Simulation summary

Calculations on hydroxylated monoclinic ZrO2(001), with 7.5 bridging OH per nm², after replacing 3.7 OH per nm² by Cl (surface unit cell of 1.07 nm²) with r²SCAN+rVV10 yield a vacuum potential energy step change from the unmodified surface, relative to the deep-slab potential of 0.84 eV.

With PBE0-D3(BJ)/SMD//B3LYP-D4 with no outer waters, we obtain for the aqueous conversion of [Cr(C2H8N2)2(H2O)2]³⁺ (octahedral, quartet, ligand bound by 4 amine N) to [Cr(C2H9N2)2(OH)2(H2O)2]³⁺ (octahedral, quartet, ligand bound by 2 amine N, protonated at amine N ×2) (balanced by liquid water; ligand, in any protonation state: ethylenediamine) (remark: not checked against measurements) a standard Gibbs energy change at 25 °C of 27.6 kJ mol⁻¹.

With DD-PBE0 on HSE06 geometries, we obtain for the H_i–H_i pair in ZrSiO4 (I4_1/amd, #141) (charge +1, spin 1/2, about C1 symmetry, nucleus: H with 1 O at 0.99 Å, part of the defect, 2.6 Å from the atom with the most spin) (remark: this charge is never the stable one) an isotropic component of the ¹H hyperfine tensor of 12.6 MHz, a ¹H anisotropic hyperfine constant b (A∥ = a + 2b) of 4.12 MHz and a spin-up minus spin-down electron count in the atom's Voronoi cell of 0.016 electrons.

Calculations on the B_Si–Si_N pair in β-Si3N4 (on N bonded to 3 Si at 1.73 Å on average, magnetization 0 μB per cell at charge +2 and 1 μB per cell at charge +1) with HISS + one-dimensional multiphonon theory with HSE06 coupling (remark: depends on where the coupling is taken; such values missed their lab check badly, and real capture can be far faster) yield a σp (direct multiphonon, 300 K, q = +1) of 1.9e-20 cm².

With PBEsol at r²SCAN's lattice, we obtain for the N_O–Ti_In pair in bixbyite In2O3 (charge state 0, C1 symmetry) (remark: the structure may be metastable in r2SCAN) a bond length r(N–Ti) in the defect centre of 1.862 Å.

With HSE, we obtain for the P_Si–Y_Hf pair in hafnon (HfSiO4) (charge -1, spin 1/2, about C1 symmetry, nucleus: Si with 4 O at 1.62 to 1.63 Å, 5.47 Å from the atom with the most spin) (remark: this charge is never the stable one) a spin-up minus spin-down electron count in the atom's Voronoi cell of 0.001 electrons.

Calculations on a Ga atom (bonded to 5 O; to 4 O without the defect; 2.90 Å from the defect) at interstitial H (charge -1; as a hydroxyl; nearest metals Ga at 2.6 Å, In at 2.7 Å, Ga at 2.8 Å, Ga at 2.9 Å and Ga at 3.2 Å) in indium gallium oxide (amorphous, 1 In per 5 Ga) with LAK on r²SCAN geometries (remark: such values missed their lab check; a learned potential made the glass; metals trap two of the electrons, and in HSE06 such forms are almost never as stable as charge +1; includes a lasting rearrangement of the glass) yield a ⁷¹Ga quadrupole coupling C_Q (eQV_zz/h) of 18.6 MHz.

Calculations on the Mg_Hf–Sn_Hf pair in monoclinic HfO2 (P2_1/c, #14) (most favourable atomic arrangement for each defect charge) with HSE (remark: not checked against measurements) yield a relaxation volume in charge state 0 of -0.9 Å^3, a strain derivative of the formation energy in charge state 0 under tensile biaxial strain in the (001) plane of 39 meV/% and a ∂E_form/∂ε for [100] uniaxial loading with free lateral relaxation, tensile strain positive, charge 0 of -13 meV/%.

With LAK on r²SCAN geometries, we obtain for an In atom (bonded to 5 O; 3.87 Å from the defect) at interstitial H (charge -1; as H on metal; nearest metals Zn at 1.7 Å, In at 1.9 Å, Zn at 2.5 Å, Ga at 2.9 Å and In at 3.2 Å) in amorphous In-Ga-Zn oxide (In:Ga:Zn = 5:1:3) (remark: such values missed their lab check, which had only other elements; a learned potential made the glass; usually not the lowest form at this charge) an indium-115 quadrupolar coupling C_Q of 244 MHz.

With HSE06 ΔSCF on r²SCAN+rVV10 geometries, we obtain for a C atom (bonded to O and 2 C) of intact adsorbed hexafluoroacetylacetone (enol) on bare (101) surface of anatase TiO2 (surface coverage 0.86 nm⁻²) (remark: its lab check passed, but had no case like this; at best metastable, as a reacted form is lower) an EB(C 1s) (adsorbate-free surface E_vac = 0, calibrated to one experimental line) of 292.12 eV.

Calculations on the recoil ejection of MgCl from the surface of MgO(100) with 2 Cl substituted for each O at 5.7 per nm², from the bare surface (kick along the outward normal to the group MgCl as a whole with ligands that it shared with its neighbours, which has 5 Mg-Cl and 1 Cl-Mg bonds to the surface and whose Mg lies 1.42 Å below the highest atom, 1.41 nm² cell at 0 K, one trajectory after a recoil of 7.92 eV, the departing fragment being the kicked atoms with any ligands that hung on them, less any that have broken away) with r²SCAN molecular dynamics yield a KE_⊥ of the departing fragment at 10.16 fs of 7.57 eV, a KE_⊥ of the departing fragment at 21.25 fs of 6.86 eV, a KE_⊥ of the departing fragment at 32.84 fs of 6.04 eV, a KE_⊥ of the departing fragment at 43.04 fs of 5.24 eV, a KE_⊥ of the departing fragment at 56.55 fs of 4.15 eV and a KE_⊥ of the departing fragment at 70.92 fs of 3.09 eV.

With HISS, we obtain for an Al dangling bond (backed by three N) with added OH near the interface of Si3N4 on the polar faces of Al0.25Ga0.75N (site in Al0.25Ga0.75N, distance to interface 1 = 0.7 Å, Al0.25Ga0.75N(0001) metal face next to Si3N4) (remark: one site in one model; shallow levels aren't counted; a lower structure may be missing; its depth differs with its charge) an equilibrium defect charge state across the full band gap of Al0.25Ga0.75N of 0.00 e.

With HSE06 on r²SCAN geometries, we obtain for a Ga atom (bonded to 5 O; 3.06 Å from the defect) at an O vacancy holding one H (charge -1; as H on metal; the missing O was bonded to 3 Ga; nearest metals Ga at 1.9 Å, Ga at 1.9 Å, Ga at 2.0 Å, Ga at 2.6 Å and Ga at 3.2 Å) in amorphous Ga2O3 (remark: such values missed their lab check; a learned potential made the glass; metals trap two of the electrons) a ⁷¹Ga quadrupole coupling C_Q (eQV_zz/h) of -16.2 MHz.

Calculations on a Pb_Cd center in zinc-blende CdS (F-43m, #216) with DD-RSH-CAM (remark: a further charge may be stable) yield a highest stable defect charge state of 2 e and a minimum stable charge q_min of 0.00 e.

Calculations on the ligand exchange Ti(CH3CH(CH3)O)4 + Al(CH3)3 → Ti(CH3CH(CH3)O)3(CH3) + Al(CH3CH(CH3)O)(CH3)2 in the gas phase with PBE0-D3(BJ)//ωB97X-D3(BJ) (remark: not checked against measurements) yield an enthalpy of reaction at 298 K of 13.9 kJ mol⁻¹.

With r²SCAN, we obtain for C on Ge's site at the perfect screw dislocation in Ge (Fd-3m) (Burgers vector 1/2⟨110⟩, line along ⟨110⟩, core structure: glide set, reconstructed with a double period, one defect per 16.1 Å of line) a C nearest-neighbour distance at the dislocation core (q = 0) of 2.05 Å, a Löwdin charge on C at the dislocation core in charge state 0 of -0.63 e, a core-centre distance of the minimum-energy site, charge 0 of 4.3 Å and an excess Voronoi cell volume in the defect-free core at its preferred segregation site (charge state 0) of -3.3 %.